When an ordered monolayer of the phosphonic acid C8H19O3P (R-PO(OH)2 → RPO3* + H2, R = octyl) on unmodified tantalum (110) is calculated with rev-vdW-DF2 (remark: this kind of calculation missed its lab check), the surface coverage that minimizes the energy per molecule (out of 3.72, 4.35 and 5.21) is 3.72 molecules/nm².

When an ordered monolayer of the phosphonic acid C7H9O3P (R-PO(OH)2 → RPO3H* + H*, R = benzyl, H* on a surface anion) on adsorbate-free AlN(10-10) is calculated with BEEF-vdW on rev-vdW-DF2 geometries (remark: this kind of calculation missed its lab check; at one density or more, protons moved, so the layer isn't quite the equation's product; at one density or more, the molecules pull a cation off the surface, and may etch it), the surface coverage that minimizes the energy per molecule (out of 2.59, 3.24 and 4.32) is 3.24 molecules/nm².

When an ordered monolayer of the sulfonic acid C4H10O3S (R-SO3H → RSO3* + H*, R = butyl, H* on a surface anion) on adsorbate-free GaN(10-10) is calculated with BEEF-vdW on rev-vdW-DF2 geometries (remark: this kind of calculation missed its lab check), the surface coverage that minimizes the energy per molecule (out of 2.43, 3.04 and 4.06) is 3.04 molecules/nm².

We ran rev-vdW-DF2 on an ordered monolayer of the carboxylic acid C12H24O3 (R-COOH → RCOO* + H*, R = 11-hydroxyundecyl, H* on a surface anion) on bare monoclinic ZrO2(-111) (remark: this kind of calculation missed its lab check) and found that its packing density with the lower energy per molecule (2.25 vs. 4.51) is 2.25 molecules/nm².

When an ordered monolayer of the alkyne C10H18 (R-C≡CH → RCC* + ½ H2, R = octyl) on unmodified aluminum (111) is calculated with BEEF-vdW on rev-vdW-DF2 geometries (remark: this kind of calculation missed its lab check), the surface coverage that minimizes the energy per molecule (out of 3.63, 4.15 and 4.84) is 3.63 molecules/nm².

When an ordered monolayer of the phosphonic acid C4H11O3P (R-PO(OH)2 → RPO3H* + H*, R = butyl, H* on a surface anion) on clean β-Ga$_{2}$O$_{3}$(010) slab is calculated with optB88-vdW on rev-vdW-DF2 geometries (remark: this kind of calculation missed its lab check; at one density or more, protons moved, so the layer isn't quite the equation's product; at one density or more, includes a rearrangement of the surface), the surface coverage that minimizes the energy per molecule (out of 1.46, 2.91 and 4.37) is 1.46 molecules/nm².

We ran r2SCAN+rVV10 on rev-vdW-DF2 geometries on an ordered monolayer of the carboxylic acid C12H24O2 (R-COOH → RCOO* + ½ H2, R = undecyl) on adsorbate-free RuAl(110) (remark: this kind of calculation missed its lab check; r2SCAN+rVV10's magnetism here may be an artefact) and found that its surface coverage that minimizes the energy per molecule (out of 3.19, 3.99 and 5.32) is 5.32 molecules/nm².

When an ordered monolayer of the carboxylic acid C7HF5O2 (R-COOH → RCOO* + H*, R = pentafluorophenyl, H* on a surface anion) on bare (101) surface of anatase TiO$_{2}$ is calculated with optB88-vdW on rev-vdW-DF2 geometries (remark: this kind of calculation missed its lab check), the surface coverage that minimizes the energy per molecule (out of 2.07, 2.58 and 3.45) is 2.58 molecules/nm².

We ran rev-vdW-DF2 on an ordered monolayer of the amine C4H11N (R-NH2 → RNH2*, R = butyl) on unmodified copper (110) (remark: this kind of calculation missed its lab check) and found that its surface coverage that minimizes the energy per molecule (out of 3.72, 4.46 and 5.58) is 3.72 molecules/nm².

We ran BEEF-vdW on rev-vdW-DF2 geometries on an ordered monolayer of the alkyne C10H18 (R-C≡CH → RCC* + ½ H2, R = octyl) on unmodified platinum (111) (remark: this kind of calculation missed its lab check) and found that its surface coverage that minimizes the energy per molecule (out of 3.75, 4.28 and 5) is 3.75 molecules/nm².

When an ordered monolayer of the alkyne C20H38 (Ge-H* + R-C≡CH → Ge-CH=CHR*, R = octadecyl) on Ge(111), with one H on each top Ge atom is calculated with optB88-vdW on rev-vdW-DF2 geometries (remark: this kind of calculation missed its lab check), the packing density with the lower energy per molecule (3.61 vs. 4.81) is 4.81 molecules/nm².

We ran r2SCAN+rVV10 on rev-vdW-DF2 geometries on an ordered monolayer of the carboxylic acid C11H5F17O2 (R-COOH → RCOO* + H*, R = 1H,1H,2H,2H-perfluorodecyl, H* on a surface anion) on bare tetragonal SrTiO3(001), TiO2-ended (remark: this kind of calculation missed its lab check) and found that its surface coverage that minimizes the energy per molecule (out of 1.65, 2.2 and 3.3) is 1.65 molecules/nm².

When an ordered monolayer of the thiol C11H25NS (R-SH → RS* + H*, R = 11-aminoundecyl, H* on a surface anion) on bare wurtzite ZnO(10-10) is calculated with rev-vdW-DF2 (remark: this kind of calculation missed its lab check), the surface coverage that minimizes the energy per molecule (out of 2.98, 3.98 and 4.47) is 2.98 molecules/nm².

When an ordered monolayer of the carboxylic acid C8H8O2 (R-COOH → RCOO* + ½ H2, R = benzyl) on unmodified silver (111) is calculated with r2SCAN+rVV10 on rev-vdW-DF2 geometries (remark: this kind of calculation missed its lab check), the surface coverage that minimizes the energy per molecule (out of 3.47, 3.97 and 4.63) is 3.47 molecules/nm².

We ran optB88-vdW on rev-vdW-DF2 geometries on an ordered monolayer of the amine C10H6F17N (R-NH2 → RNH2*, R = 1H,1H,2H,2H-perfluorodecyl) on bare WC(0001), ending in W (remark: this kind of calculation missed its lab check) and found that its surface coverage that minimizes the energy per molecule (out of 2.28, 2.73 and 3.42) is 3.42 molecules/nm².

We ran optB88-vdW on rev-vdW-DF2 geometries on an ordered monolayer of the thiol C4H10S (R-SH → RS* + ½ H2, R = butyl) on unmodified palladium (111) (remark: this kind of calculation missed its lab check; r2SCAN+rVV10's magnetism here may be an artefact) and found that its surface coverage that minimizes the energy per molecule (out of 3.81, 4.36 and 5.09) is 3.81 molecules/nm².

When an ordered monolayer of the phosphonic acid C11H23O3P (R-PO(OH)2 → RPO3H* + H*, R = undec-10-enyl, H* on a surface anion) on pristine m-HfO$_{2}$(001) is calculated with optB88-vdW on rev-vdW-DF2 geometries (remark: this kind of calculation missed its lab check; at one density or more, includes a rearrangement of the surface; at one density or more, protons moved, so the layer isn't quite the equation's product), the packing density with the lower energy per molecule (2.53 vs. 3.79) is 2.53 molecules/nm².

When an ordered monolayer of the phosphonic acid C2H7O3P (R-PO(OH)2 → RPO3H* + ½ H2, R = ethyl) on unmodified iridium (111) is calculated with rev-vdW-DF2 (remark: this kind of calculation missed its lab check), the surface coverage that minimizes the energy per molecule (out of 3.93, 4.49 and 5.24) is 3.93 molecules/nm².

We ran optB88-vdW on rev-vdW-DF2 geometries on an ordered monolayer of the thiol C7H8S (R-SH → RS* + ½ H2, R = benzyl) on unmodified rhodium (111) (remark: this kind of calculation missed its lab check) and found that its surface coverage that minimizes the energy per molecule (out of 3.22, 4.02 and 4.6) is 3.22 molecules/nm².

When an ordered monolayer of C6H6O (R-OH → RO* + ½ H2, R = phenyl) on unmodified ruthenium (0001) is calculated with optB88-vdW on rev-vdW-DF2 geometries (remark: this kind of calculation missed its lab check; at one density or more, a ring has leant over, and binds through its carbons), the surface coverage that minimizes the energy per molecule (out of 3.17, 3.97 and 4.54) is 3.97 molecules/nm².

When an ordered monolayer of the carboxylic acid C19H38O2 (R-COOH → RCOO* + H*, R = octadecyl, H* on a surface anion) on bare rutile SnO2(110) is calculated with BEEF-vdW on rev-vdW-DF2 geometries (remark: this kind of calculation missed its lab check; sensitive to the slab's thickness; at one density or more, not every molecule is bonded to the surface; at one density or more, protons moved, so the layer isn't quite the equation's product), the surface coverage that minimizes the energy per molecule (out of 2.33, 3.11 and 4.66) is 2.33 molecules/nm².

When an ordered monolayer of the carboxylic acid C13H26O2 (R-COOH → RCOO* + ½ H2, R = dodecyl) on bare CoSi2(111), ending in a Si-Co-Si trilayer is calculated with rev-vdW-DF2 (remark: this kind of calculation missed its lab check; at one density or more, includes a rearrangement of the surface), the surface coverage that minimizes the energy per molecule (out of 3.28, 4.1 and 5.47) is 4.10 molecules/nm².

When an ordered monolayer of the phosphonic acid C12H27O3P (R-PO(OH)2 → RPO3* + H2, R = dodecyl) on unmodified nickel (111) is calculated with rev-vdW-DF2 (remark: this kind of calculation missed its lab check), the surface coverage that minimizes the energy per molecule (out of 3.21, 3.85 and 4.81) is 3.21 molecules/nm².

When an ordered monolayer of the phosphonic acid C18H39O3P (R-PO(OH)2 → RPO3* + H2, R = octadecyl) on adsorbate-free NiAl(110) is calculated with r2SCAN+rVV10 on rev-vdW-DF2 geometries (remark: this kind of calculation missed its lab check; at one density or more, the molecules pull a cation off the surface, and may etch it), the packing density with the lower energy per molecule (3.46 vs. 4.33) is 3.46 molecules/nm².